Simulation summary

When substitutional Zn on the Au site in Pt2Au2Cu3 in P-1 (1 out of 8) is calculated with DFT-PBEsol, the substitutional energy is -0.78 eV.